Simulation summary

| crystal | case | method | remark | result |
|---|---|---|---|---|
| reaction SiHI* → SiH* + I* on Si-terminated ZrSi2(021) (axes c < a < b) | - | harmonic transition-state theory on RPBE//rev-vdW-DF2 | - | log10(k1/s⁻¹), forward step, T = 200 °C 9.1; log10(k1/s⁻¹), forward step, T = 300 °C 9.7; log10(k1/s⁻¹), forward step, T = 400 °C 10.1; log10 of the reverse reaction rate per site in s⁻¹ at unit coverages and 300 °C 3.1 |
| gas-phase reaction Sn(NMe2)2 → Sn(NMe2) + NMe2 | - | PBE0-D3(BJ) | not checked against measurements | bond dissociation enthalpy (BDE) at 298 K 236.6 kJ mol⁻¹; entropy of reaction at 298 K and 1 bar 183 J/(mol K) |
| SiCl(CH₃)₃* dissociation to Si(CH₃)₃* + Cl* at the (111) surface of nickel | - | r2SCAN+rVV10//rev-vdW-DF2 | the same calculation in rev-vdW-DF2 missed its lab check | activation energy from the adsorbed reactant 0.70 eV; TS energy vs. gas-phase reactant 0.00 eV |
| a bilayer of H-WSTe (Te-W-S from the bottom) on MoSe2 in AbA AbA stacking | sites lettered from the bottom, anions in capitals, strained to a common lattice | rev-vdW-DF2 | not checked against measurements | change in electrostatic potential from the bottom vacuum to the top vacuum -1287.6 mV |
| α-PbO2-type TiO2 with 2 Ca for Ti and 2 O vacancies in 8 formula units | lowest arrangement found, stress-free, space group P1 | r2SCAN+rVV10 | not checked against measurements; the α-PbO2-type cell is probably only metastable; the α-PbO2-type cell is partly reconstructed; the α-PbO2-type cell's phonons weren't tested | shortest cell length 4.847 angstrom; length of the intermediate cell axis 5.228 angstrom; longest lattice parameter 5.254 angstrom; formula-unit volume 32.55 Å^3; maximum atomic displacement from ideal positions 1.30 angstrom |
| transition state of the gas-phase reaction Si(CH3)3(N(CH3)2) + Si(OH)(OSiH3)3 → Si(OH)(CH3)3 + Si(OSiH3)3(N(CH3)2) | singlet path; second reactant: a molecular model of a lone silanol; surface modeled: silica | ωB97X-D3(BJ) | - | length of the breaking Si–N bond 2.01 angstrom; bond order (Mayer) of the Si–N bond undergoing cleavage 0.64; length of the breaking Si–O bond 1.84 angstrom; bond order (Mayer) of the Si–O bond undergoing cleavage 0.71; forming Si–O bond length 1.92 angstrom; forming-bond Si-O Mayer BO 0.60 |
| the aqueous cleavage of the Hf-N bond of Hf(NH2)3-NHHf(NH2)3 (a cluster model of a nitrogen-rich nitride of Hf) by HF2⁻ | 3 further explicit waters, etchant at 1 mol/L, a path on which the metal first binds the new group | LC-ωPBE-D3(BJ)/SMD//B3LYP-D4 | this method missed its lab check; includes the metal's uptake of water; the metal may hold too few waters; forms with a further bridge, which can be much lower, were left out | Gibbs free energy of association of the separated reactants into the reactant complex at 25 °C -340.2 kJ mol⁻¹; relative Gibbs energy of intermediate 1 (bond intact, new group other than H2O on the metal center, 25 °C, separated reactants = 0) -410.1 kJ mol⁻¹; Gibbs energy at 25 °C of the second transition state, where the hafnium–fluorine bond forms, referenced to infinitely separated reactants -362.8 kJ mol⁻¹; ΔG of the second intermediate vs. separated reactants (bond intact, new ligand other than H2O on the metal, 25 °C) -428.4 kJ mol⁻¹; G_rel of the 3rd TS (H transfer, T = 25 °C, zero at separated reactants) -410.6 kJ mol⁻¹; Gibbs free energy of the third intermediate (bond intact, new non-water ligand on the metal) relative to the separated reactants at 25 °C -427.7 kJ mol⁻¹ |
| HF on the (0001) surface of ruthenium precovered with 3.9 CO species per nm² | slab area 1.02 × 10⁻¹⁴ cm² per cell | RPBE//rev-vdW-DF2 | the same calculation in rev-vdW-DF2 missed its lab check on clean surfaces; it binds differently on the clean surface | E_ads − E_ads(clean surface), positive if weaker 0.09 eV |
| the gas-phase reaction Hf(CH3O)3Cp + Si(NH2)4 → Hf(CH3O)3(NH2) + Si(NH2)3(cyclo[CHCHCHCHCH]) | second reactant: a molecular model of an amino group; surface modeled: silicon nitride | ωB97X-D3(BJ) | - | Hf–C bond distance (reacting bond, first reactant) 2.51 angstrom; Mayer's bond order for the reacting hafnium-carbon bond in the first-listed reactant 1.56; q(Hf) (Hirshfeld, reactant 1) 0.73 e; length of the reacting Si–N bond in the second reactant 1.72 angstrom; Mayer bond order (MBO) of the reactive Si–N bond in the second reactant 1.18; q_Hirshfeld(Si) in reactant 2 0.46 e |
| 4H-CSi | H interstitial defect adjacent to a N interstitial defect, 4H polytype, charge 0, on the C site with 4 Si at 1.88 to 1.90 Å, atom: C with 1 H at 1.09 Å, 1 N at 1.41 Å and 2 Si at 1.81 Å, 1.1 Å from the defect | PBEsol ΔSCF on r2SCAN geometries | such values missed their lab check; it made C-H's shift too negative | C 1s core-level shift relative to the same site in the perfect crystal 0.66 eV; C 1s core-level binding energy shift relative to the average over C sites in the perfect crystal 0.64 eV |
| Ta(NH₂)Cl* → Ta(HCl)(NH)* on the N-terminated ε-TaN(101̄1) surface | - | optB88-vdW//rev-vdW-DF2 | the same calculation in rev-vdW-DF2 missed its lab check | activation energy from the adsorbed reactant 2.99 eV |
| anatase O₂Ti | Ti-site Al adjacent to a H interstitial defect, charge-state-specific ground-state geometry | HSE06 | not checked against measurements | lowest principal value of the force dipole tensor at defect charge q = 0 (positive when it dilates the crystal) -2.6 eV; intermediate principal elastic dipole component, charge 0 (sign convention: positive = expansive) -1.7 eV; largest principal value of the elastic dipole tensor in charge state 0 (positive for lattice expansion) -0.5 eV |
| Si(100)-(2×1), with one H on each dimer atom | reaction Ru(dmbd)(CO)3 → Ru(dmbd)(CO)2* + CO (Ru(dmbd)(CO)3 = tricarbonyl(2,3-dimethylbutadiene)ruthenium), 1.18 nm² cell, gas at 10 Pa | transition-state theory on r2SCAN+rVV10 | not checked against measurements; with estimated vibrations | Ea for desorption of the gaseous product (Arrhenius, 250 °C) 0.13 eV; log10 of the frequency factor for desorption of the gaseous product in s⁻¹ at 250 °C 12.3; log10 of the rate coefficient for desorption of the gaseous product in s⁻¹ at 250 °C 11.1 |
| adsorbed CF₂ on Ir(111) | - | r2SCAN+rVV10//rev-vdW-DF2 | the same calculation in rev-vdW-DF2 missed its lab check | E_f [HF(g)/CH₄(g)/H₂(g) reference] 1.84 eV |
| Pca2₁ Hf₀.₅Zr₀.₅O₂ with 3.12% Ba on cation sites, compensated by vacancies on 1.56% of O sites | (111) film, equibiaxial strain -1%, one SQS realization, cell contents Zr₁₆Hf₁₅BaO₆₃ | r2SCAN | not checked against measurements | average clamped static dielectric constant 23.3; ε⊥ (static, normal to the film plane, fixed strain) 24.2; average high-frequency dielectric constant ε∞ 4.86; static dielectric tensor component ε11 at fixed strain, with 1 along the long axis a 20.5; ε22^S (static) 24.4; static relative permittivity εr along the polar c-axis at constant strain 25.0 |
| threefold-coordinated Ga atom with one dangling bond and three N neighbours, near the interface between Si₃N₄ and the polar faces of GaN | 0.6 Å into the GaN from interface 1, the Ga face, (0001), of GaN against Si3N4, total charge 0, reaction: Ga• + H2 → Ga-H + H | r2SCAN + harmonic transition-state theory | one path at one site in one model; a route with other bond changes is lower; the released atom ends up bonded, not free; an end point may not be fully relaxed; only H's modes are counted; no tunnelling; not checked against measurements | kH/kD for the reverse reaction at 125 °C 2.7; kH/kD for the reverse reaction at 400 °C 1.9 |
| amorphous SiO₂ with one OH group to six Si, containing one interstitial Li atom | εF = Eg/2, referenced to the VBM | PBEsol on r2SCAN geometries | not checked against measurements; the glass is a bond-switching model | thermodynamically stable charge state 1 e |
| CuAu-I AlAs₂Ga | Al-site Hf, ordered alloy | DD-RSH-CAM | this method missed its lab check | maximum stable charge state 1 e; lowest charge state that is stable 0.00 e |
| amorphous In-Zn-O with In:Zn = 1:3 | In atom (bonded to 5 O and 1 H; to 5 O without the defect; 2.10 Å from the defect) at interstitial H (charge -1; as H on metal; nearest metals Zn at 1.8 Å, Zn at 1.9 Å, In at 2.1 Å, Zn at 2.9 Å and Zn at 3.0 Å) | r2SCAN | not checked against measurements; a learned potential made the glass; usually not the lowest form at this charge; without the cell's charged background, about 0.2 eV higher per unit of positive charge; with the core hole its sign may differ | initial-state contribution to the In 1s binding energy shift from the average over In atoms in the defect-free film -0.05 eV; initial-state chemical shift of the In 1s XPS binding energy from the same atom's defect-free value -0.01 eV |
| layered hexagonal (held flat) Al0.67Sc0.33N with compensating vacancies on 4.17% of the cation sites and compensating vacancies on 4.17% of the N sites | 0 GPa, Al₃₀Sc₁₆N₄₆ quasirandom supercell, single configuration | r2SCAN | the same calculation in HSE06 missed its lab check | calculated Eg (counting any defect levels) 1.31 eV |
| SiI₃CH₂CHCH₂ adsorbed on Ni-terminated δ-Ni₂Si(100) (axes b < a < c) | - | rev-vdW-DF2 | this method missed its lab check; some starts fell apart, so it may be short-lived | Ead (negative = bound) -2.45 eV; formation energy ΔEf with respect to gaseous CH₄, SiH₄, HI and H₂ -1.64 eV |
| the transition state of the gas-phase addition MoO2(acac)2 + H2 → Mo(acac)2(OH)2 | singlet path; acac: acetylacetonate | ωB97X-D3(BJ) | - | d(H–H) of the breaking bond 1.05 angstrom; Mayer bond order (MBO) of the H–H bond being broken 0.46; forming H–O bond length 1.30 angstrom; forming-bond H-O Mayer BO 0.42 |
| Sb substituting for Si at the coincidence interface of C54 TiSi2(001) with Si-terminated 3C-SiC(111) | one solute atom in 0.59 nm², cells matched 3:7 at the surfaces, in-plane twist 10.7°, SiC strains 1.6% and 1%, abc setting ordered shortest to longest | r2SCAN | not checked against measurements; an idealized interface, with no sites tried inside the SiC | solute segregation energy to the energetically preferred site from a substitutional site in bulk TiSi₂ (negative if bound) -0.17 eV |
| adsorbed BN on the Ru/Si-terminated (110) surface of CsCl-type RuSi | - | optB88-vdW//rev-vdW-DF2 | the same calculation in rev-vdW-DF2 missed its lab check; the surface itself rearranges | E_f [BH₃(g)/NH₃(g)/H₂(g) reference] -0.51 eV |